We ran MACE-MPA-0 (machine-learned potential) on Pb4N2BrI in R-3m and found that its elastic constant C44 is 16.92 GPa, its Poisson's ratio (Hill average) is 0.366, its longitudinal speed of sound in a polycrystal is 2.834 km/s, its transverse speed of sound in a polycrystal is 1.302 km/s and its elastic Debye temperature is 147.5 K.
We ran MACE-MPA-0 (machine-learned potential) on trigonal calcium borophosphate in P3₂21, #154 and found that its elastic constant C44 is 45.67 GPa, its Poisson's ratio (Hill average) is 0.268, its longitudinal speed of sound in a polycrystal is 7.510 km/s, its transverse speed of sound in a polycrystal is 4.226 km/s and its elastic Debye temperature is 629.5 K.
When rhombohedral LiSc₄Ru₂ in R3̄m, #166 is calculated with PET-OMat-S (machine-learned potential), the elastic constant C44 is 36.36 GPa, the Poisson's ratio (Hill average) is 0.381, the longitudinal speed of sound in a polycrystal is 4.873 km/s, the transverse speed of sound in a polycrystal is 2.140 km/s and the elastic Debye temperature is 269.3 K.
When tetragonal CaCoPtSi₂ in I4̄m2, #119 is calculated with hybrid DFT (HSE06) (remark: doubtful), the elastic constant C44 is 62.56 GPa, the Poisson's ratio (Hill average) is 0.253, the longitudinal speed of sound in a polycrystal is 5.192 km/s, the transverse speed of sound in a polycrystal is 2.987 km/s and the elastic Debye temperature is 386.4 K.
We ran MACE-MPA-0 (machine-learned potential) on HfNb3C2P2 in P3m1 and found that its elastic constant C44 is 153.5 GPa, its Poisson's ratio (Hill average) is 0.269, its longitudinal speed of sound in a polycrystal is 6.928 km/s, its transverse speed of sound in a polycrystal is 3.893 km/s and its elastic Debye temperature is 535.1 K.
When tetragonal SrMnPb in P4/nmm, #129 is calculated with SevenNet-0 (machine-learned potential) (remark: not the ground state), the elastic constant C44 is 15.60 GPa, the Poisson's ratio (Hill average) is 0.284, the longitudinal speed of sound in a polycrystal is 2.676 km/s, the transverse speed of sound in a polycrystal is 1.470 km/s and the elastic Debye temperature is 158.0 K.
When GaAl4P5 in I-4m2 is calculated with MACE-MPA-0 (machine-learned potential), the elastic constant C44 is 60.43 GPa, the Poisson's ratio (Hill average) is 0.296, the Vickers hardness (empirical estimate) is 6.596 GPa, the longitudinal speed of sound in a polycrystal is 7.525 km/s, the transverse speed of sound in a polycrystal is 4.050 km/s and the elastic Debye temperature is 490.0 K.
We ran DFT (r2SCAN) on TlSiP in R3m and found that its elastic constant C44 is 31.36 GPa, its Poisson's ratio (Hill average) is 0.259, its longitudinal speed of sound in a polycrystal is 4.385 km/s, its transverse speed of sound in a polycrystal is 2.502 km/s and its elastic Debye temperature is 284.3 K.
When tetragonal Sc₂NiAl₄Ge₂ in I4/mmm, #139 is calculated with PET-OMat-S (machine-learned potential), the elastic constant C44 is 44.84 GPa, the Poisson's ratio (Hill average) is 0.259, the longitudinal speed of sound in a polycrystal is 6.094 km/s, the transverse speed of sound in a polycrystal is 3.478 km/s and the elastic Debye temperature is 445.8 K.
We ran MACE-MPA-0 (machine-learned potential) on tetragonal Fe₂Ni₉Pb in P4/mmm, #123 (in the Fe₂Ni₉Ge lattice) and found that its elastic constant C44 is 124.8 GPa, its Poisson's ratio (Hill average) is 0.327, its longitudinal speed of sound in a polycrystal is 6.148 km/s, its transverse speed of sound in a polycrystal is 3.115 km/s and its elastic Debye temperature is 463.9 K.
We ran SevenNet-l3i5 (machine-learned potential) on tetragonal Sr₂RhFeSi₂ in P4̄m2, #115 and found that its elastic constant C44 is 0.33 GPa and its Poisson's ratio (Hill average) is 0.214.
We ran DFT (LDA) on rhombohedral GeBi₂Se₂Te₂ in R3̄m, #166 and found that its elastic constant C44 is 34.71 GPa, its Poisson's ratio (Hill average) is 0.325, its longitudinal speed of sound in a polycrystal is 3.241 km/s, its transverse speed of sound in a polycrystal is 1.650 km/s and its elastic Debye temperature is 183.0 K.